LiSrRu2O8 (C2/m) by r2SCAN meta-GGA => plasma frequency 0.70 eV, rms Fermi velocity 0.99 ×10⁵ m/s, resistivity times mean free path 104 ×10⁻¹⁶ Ω m², lowest plasma frequency 0.50 eV, highest plasma frequency 0.89 eV, resistivity times mean free path along best axis 67.9 ×10⁻¹⁶ Ω m²
Ti2NbSi2 (P4/mbm) by r2SCAN meta-GGA => quadrupole coupling size (Nb) 2.88 MHz, highest NQR line (Nb) 0.480 MHz, field gradient Vzz (Si) -2.29 ×10²¹ V/m², field gradient's asymmetry (Si) 0.06
RhPoBr (C2/m) by HSE06 hybrid DFT => calculated band gap 1.24 eV
Ca5PdPt4 (P4/mmm) by r2SCAN meta-GGA => states at Fermi level with spin-orbit coupling 0.21 per eV per atom
K2Cr2AsSe6 (C2/m) by r2SCAN+rVV10 => other spins edge below the valence band top 0.25 eV, other spins edge above the conduction band bottom 1.75 eV
Zr6CuBi2 (P-62m) by r2SCAN meta-GGA => shear modulus 60.4 GPa, Young's modulus 153 GPa, Poisson ratio 0.27, density 8.46 g/cm³, hydrostatic bulk modulus 109 GPa, universal anisotropy index 0.11
Cs2Tl2IrO4 (C2/m) by r2SCAN+rVV10 => nearest neighbours (Ir–O) 1.91 Å, nearest neighbours (Tl–O) 2.45 Å, nearest neighbours (Cs–O) 2.98 Å
ScB2C2 (Pbam) by r2SCAN meta-GGA => colour CIELAB (L*) 59, colour CIELAB (a*) 8, colour CIELAB (b*) 3, colour CIELAB (C*) 8
LaAg4Al2 (I4/mmm) by r2SCAN meta-GGA => calculated band gap 0.00 eV
GaAsO3 (Cm) by r2SCAN meta-GGA => r2SCAN gap without the coupling 3.41 eV
PdAu8Sn2 (Immm) by HSE06 hybrid DFT => calculated band gap 0.00 eV
Fr2MgSe2 (Ibam) by r2SCAN+rVV10 => field gradient Vzz (Se) -4.36 ×10²¹ V/m², field gradient's asymmetry (Se) 0.17
Ni12Pt2Ge7 (P-6) by r2SCAN meta-GGA => resistivity times mean free path along worst axis 19.3 ×10⁻¹⁶ Ω m²
BaSnS2 (Pmc21) by r2SCAN+rVV10 => band centre from the valence band top (filled shells, S 3p) -2.46 eV
InNbS2 (P-6m2) by r2SCAN meta-GGA => shear modulus 32.9 GPa, Young's modulus 82.7 GPa, Poisson ratio 0.26, density 5.41 g/cm³, hydrostatic bulk modulus 55.6 GPa, universal anisotropy index 2.1
La2RuGa6 (Fm-3m) by r2SCAN meta-GGA => mean Bader basin volume (La) 21.9 Å³, mean Bader basin volume (Ru) 21.2 Å³, mean Bader basin volume (Ga) 19.1 Å³